[r2SCAN] Zr₄Cr₄Si₇ (space group I4/mmm): incompressibility = 135 GPa
[HSE06] ZrVCl₆ (space group P-31m): calculated smallest direct gap = 2.54 eV, calculated SOC-corrected band gap = 2.51 eV
[the RPA on formation and cohesion (on r2SCAN's orbitals)] Tl2Pt2O7 (space group Fd-3m): RPA cohesive energy = 3.77 eV atom⁻¹, formation energy in the random phase approximation = -0.79 eV atom⁻¹
[G0W0 from r2SCAN, before the exciton] B20 RuGe (space group P2₁3): calculated QP gap Eg (G₀W₀, no e–h interaction) = 0.29 eV
[r2SCAN0] ScGeTe₄ (space group C2/m): E_f = -0.62 eV atom⁻¹
[r2SCAN] SrRu₃O₉ (space group P2₁/m): E_f = -1.38 eV atom⁻¹
[r2SCAN] Co₂₁Al₂B₆ (space group Fm-3m): shear modulus of elasticity = 92 GPa, Young modulus = 245 GPa
[r2SCAN] KAlH₄ (space group Pnma): magnetic moment = 0.00 Bohr magnetons per atom
[a photovoltaic cell's simulation (drift-diffusion, with HSE06's gap and AMSET on r2SCAN's bands)] Bi3In2Se7I (space group Pnma): power conversion efficiency under 638 nm laser illumination = 31.5 %, FF under 638 nm laser irradiation = 71 %, Isc per watt of incident laser power at 638 nm = 476 mA/W, open-circuit voltage under 638 nm laser illumination = 0.93 V
[r2SCAN] Nb₂C (space group Pnma): average volume per atom = 14.1 Å³ per atom
[r2SCAN, harmonic] Y₅Ti₃N₈ (space group R-3m): softest optical mode frequency at the Γ point (r2SCAN, negative for an unstable mode) = 82 cm^-1, highest zone-centre mode frequency from r²SCAN, neglecting LO–TO splitting = 677 cm^-1, ω_min at cell-doubling q-points (r2SCAN, negative if imaginary) = -12 cm^-1, wavenumber of the largest imaginary mode at the r²SCAN level (written as negative, 0 if absent) = -12 cm^-1, maximum phonon frequency (r2SCAN) = 677 cm^-1
[r2SCAN+U+rVV10] Cu(IO₃)₂ (space group P2₁/m): ρ = 5.42 g cm⁻³, energy above the lowest-energy combination of other phases = -61 meV/atom; vs expt.: Cu(IO3)2 (monoclinic): density 5.241 g/cm³ (288 K)